GeSi<sub>6</sub>C (R3m, rhombohedral), uniaxial strain ε = +2.4% along [1-100] | GGA-PBEsol | DOS near E<sub>F</sub> (about ±0.2 eV) 0.055 states/eV per atom | E(ε) − E(0) 4.598 meV atom⁻¹ | uniaxial normal stress (compression negative) 3.437 GPa